DFT results

Task: estimate the SOGGA11 result for CoCuO4Pd2 (space group P2/m, no. 10).
Answer: net magnetic moment μ 0.14 Bohr magnetons per atom

Q: What does HSE06 give for a (001)-cut slab of LuO4V (around 8 Å in thickness, indices relative to the ordered structure's axes, outermost O exchanged for Se)?
A: The net magnetic moment μ is 0.16 Bohr magnetons per atom.

Q: What does SCAN+rVV10 give for Cs2IrCl4IBr (space group I4mm)?
A: The net magnetic moment μ is 0.11 Bohr magnetons per atom.

Q: What does PBEsol+U give for Ni4O8SiSn (space group F-43m, no. 216)?
A: The net magnetic moment μ is 0.57 Bohr magnetons per atom.

Task: estimate the revTPSS result for Co3GeNi3Si5 (space group Pmm2, no. 25).
Answer: net magnetic moment μ 0.12 Bohr magnetons per atom

Q: What does HSE06 give for the (001) surface of Ba2CoN2 (space group I4/mmm) (19.0 Å film)?
A: The net magnetic moment μ is 0.20 Bohr magnetons per atom.

Task: estimate the vdW-DF2 result for Hf2VS2Se4 (space group Cm).
Answer: net magnetic moment μ 0.12 Bohr magnetons per atom

Task: estimate the r2SCAN+D3(BJ) result for Mo4ReS9Te (space group Cm, no. 8).
Answer: net magnetic moment μ 0.04 Bohr magnetons per atom